Calculated properties

crystal; case; theory; remark; stable charge across the gap of amorphous InGaZn4O7 [e]
near-interfacial Zn_i defect in an a-Al2O3/a-InGaZn4O7 stack; 4.0 Å into the amorphous Al2O3 from interface 1, bonded to 5 O at charge +2; r²SCAN; "one site in one model; shallow levels aren't counted"; 2
interstitial Li near the interface of amorphous HfO2 on amorphous InGaZn4O7; 1.6 Å into the amorphous InGaZn4O7 from interface 2, bonded to 4 O + 1 Zn at charge +1; r²SCAN; "one site in one model; shallow levels aren't counted; includes a wider rearrangement of the stack"; 1